Formula & Symmetry & System & Theory & Binding energy of the lowest direct exciton [eV] & Energy of the lowest bright exciton [eV] & Refractive index at 589 nm with excitons \\
\hline
Al₃ScN₄ & No. 6 & - & HSE06+BSE & 0.787 & 4.497 & 2.274 \\
H5NI2 & Imm2 & - & HSE06+BSE & 1.007 & 3.721 & 2.080 \\
bcc tellurium hexafluoride & No. 229 & - & HSE06+BSE & 4.496 & 4.212 & 1.423 \\
Rb2ZnF4 & I4/mmm & on the lattice of Rb2CdF4 & HSE06+BSE & 2.342 & 5.566 & 1.488 \\